Calculated properties

crystal, symmetry, method, heat of formation [eV atom⁻¹]
Cs2ThI6, Fm-3m, r2SCAN, -1.8